DFT results

- orthorhombic CsErZnTe₃ (space group Cmcm, #63): Boltzmann equation in r2SCAN Wigner coherence term as a fraction of the total lattice thermal conductivity at 300 K (r2SCAN, Boltzmann transport) 7.86 %, κ_L anisotropy (max/min) at 300 K from the r²SCAN phonon BTE 4.34, 300 K lattice thermal conductivity (LTC) in the lowest-κ direction from r2SCAN Boltzmann transport calculations 0.36 W/mK, mean relative phonon linewidth at 300 K (BTE, r2SCAN) 2.54 %, average lattice thermal conductivity at 300 K (r2SCAN) 0.90 W/mK
- defect chalcopyrite Hg2SnSe4 (space group I-4): HSE06 formation enthalpy -0.35 eV/atom
- In3Te2Se2 (space group C2/m), wavelength: 633, thickness: 10: PBEsol minimum principal-axis plasma energy ħω_p,min 2.75 eV, E_p,mid/E_p,max of the three principal plasma energies 0.97, reflectivity R(λ = 633 nm) 36 %, quasi-static Q_LSPR (−ε_1/ε_2) at 633 nm 0.00, CIE 1976 lightness (L*) 70, CIELAB red–green component -2
- TiFeCoAl (space group F-43m): r2SCAN+rVV10 formation enthalpy -0.47 eV/atom
- orthorhombic Nd₄As₃Te (space group Cmmm, #65): r2SCAN+rVV10 (remark: 4f moments left out) net magnetic moment μ 0.00 μB/atom
- orthorhombic CaPtCd (2 1 0) surface (space group Pnma, #62): r2SCAN surface energy per unit area 0.83 J/m²
- pseudocubic Si₃P₄ (space group P4̄3m, #215): r2SCANh, of the electrons alone, at long wavelengths linear birefringence 0.000, refraction index 3.250
- cubic spinel zinc indate: r2SCAN with independent particles and HSE06's gap ν_d 22.0, polarization-dependent absorption edge shift 0.00 eV, high-frequency dielectric constant ε_∞ in the independent-particle approximation 3.84, theoretical maximum solar cell efficiency for a film 500 nm thick 1.8 %, absorption coefficient at 589 nm 0.00 per μm
- orthorhombic MgHg₂Se₃ (space group Imm2, #44), temperature: 900, bands: hse06, carriers: electrons, doping: 19: r2SCAN's bands fitted to HSE06's (with spin-orbit coupling) SOC-included HSE06 gap of the input bands 0.84 eV
- Ag2MgGeTe4 (space group I-4), temperature: 600, carriers: electrons, doping: 19: phonons at Γ and the response to a field (r2SCAN+rVV10) static dielectric constant ε_s (AMSET input) 11.7, effective energy of the polar optical phonons 21 meV
- orthorhombic Zr₂Be₂Tl (1 1 1) surface (space group Cmmm, #65): r2SCAN surface energy per unit area 1.89 J/m²
- wittichenite (BiCu₃S₃): r2SCAN bulk modulus K 43 GPa
- grossite calcium dialuminate: r2SCAN clamped-ion permittivity ε_∞ computed with the r2SCAN functional 2.68
- hexagonal Rh₇B₃ (space group P6₃mc, #186): r2SCAN 300 K resistivity of 8-nm-wide square nanowires from r2SCAN, corrected for spin-orbit interaction where applicable 116.8 μΩ-cm, r2SCAN Drude scattering time τ of electrons at 300 K, including any SOC correction 7.4 fs, r2SCAN Ziman electron-phonon resistivity at 77 K, SOC-corrected where applicable 17.96 μΩ-cm, ħω_p (r2SCAN, incl. any SOC correction) 2.45 eV, r2SCAN phonon-limited temperature coefficient of resistivity α at 300 K with any correction for spin-orbit coupling 0.366 % per K, resistivity along the most resistive direction divided by that along the least resistive (r²SCAN, any spin-orbit correction included) 1.07
- orthorhombic RhBr₃ (rhodium(III) bromide) (space group Pnma, #62): r2SCAN+U+rVV10 net magnetic moment μ 0.00 μB/atom
- arsenopyrite (iron arsenic sulfide), (1 0 0) surface plane, spin polarization neglected: r2SCAN+rVV10 valence band maximum below the vacuum level 5.17 eV
- tetragonal La₄SbTe₂ (space group I4̄2d, #122): r2SCAN+rVV10 bulk modulus K 62 GPa
- monoclinic Ca₂Sn₃O₈ (space group C2/m, #12): Boltzmann equation in the hybrid HSE06 proportion of lattice thermal conductivity due to interband phonon tunnelling at 300 K (Boltzmann transport, HSE06) 2.73 %, lattice thermal conductivity anisotropy ratio κ_max/κ_min at 300 K (BTE, HSE06) 1.82, phonon thermal conductivity κ_ph in the direction where it is lowest, from the Boltzmann equation with HSE06 at 300 K 6.94 W/mK, mean relative phonon linewidth at 300 K (HSE06) 1.3 %, direction-averaged lattice thermal conductivity κ_lat at 300 K from the HSE06 phonon BTE 10.23 W/mK
- monoclinic TiV₂C₃ (space group C2/m, #12): r2SCAN rigidity modulus 220 GPa, Young's modulus 531 GPa
- Ca2Pd3O8 (space group C2/m): r2SCAN+U bulk modulus K 129 GPa
- TiNb3C4 (space group Cmmm): PBEsol rigidity modulus 215 GPa, Young's modulus 524 GPa
- trigonal Nd₃Ga₅SiO₁₄ (space group P3, #143): TASK (remark: 4f levels left out) calculated offset of the lowest direct gap above the band gap from the TASK meta-GGA 0.00 eV
- Nb4NiSi (space group P4/mcc): r2SCAN theoretical density 7.95 g/cm³, ΔE vs. competing phases 50 meV/atom, cohesive energy (E_coh) 6.22 eV/atom, DOS at E_F 0.85 per eV per atom
- LiPtIn4 (space group I4/mcm): r2SCAN formation enthalpy -0.42 eV/atom
- orthorhombic ZnAs (zinc monoarsenide) (space group Pbca, #61), (0 0 1) surface plane: r2SCAN surface energy per unit area 0.54 J/m²
- orthorhombic La₂NiGaSn₅ (space group Amm2, #38): r2SCAN volume 25.9 Å^3/atom
- triclinic Ca₄HfN₄ (0 1 1) surface (space group P1̄, #2): r2SCAN surface energy per unit area 1.17 J/m²
- anti-CdI2-type dititanium oxide: r2SCAN r2SCAN square-wire resistivity ρ (w = 8 nm, T = 300 K) 22.6 μΩ-cm
- kesterite Ag₂ZnSnTe₄ (1 1 0) surface: r2SCAN surface energy per unit area 0.39 J/m²
- orthorhombic Sc₂ZrN₃ (space group Immm, #71): r2SCAN bulk modulus K 231 GPa
- tetragonal Hf₂NbIn (space group P4/mmm, #123), substrate: Ni(001): r2SCAN+rVV10 strain ε at the optimal simple lattice match with Ni(001) 1.1 %, strain ε of the best symmetry-retaining coincidence lattice with Ni(001) 1.1 %, in-plane strain for the best simple symmetry-conserving match to the nickel (001) substrate 1.1 %, minimum coincidence cell area A_min on Ni(001) (misfit ≤ 2%) 12 Å²
- monoclinic CaSc₂Te₄ (space group P2/m, #10): r2SCAN+rVV10 rigidity modulus 26 GPa, Young's modulus 64 GPa